Calculated properties

Compound & Symmetry & System & Functional & Remark & Result \\
\hline
Co$_{5}$Nb$_{4}$V & No. 123 & - & BEEF-vdW & doubtful: it includes the strain energy of another functional's geometry & formation energy per atom -0.1 eV per atom \\
MgO$_{8}$P$_{2}$Sn & No. 12 & +0.5% equibiaxial strain in (010) & r2SCAN meta-GGA & - & E$_{strain}$ 0.108 meV atom⁻¹; average in-plane stress (tensile positive) 0.748 GPa \\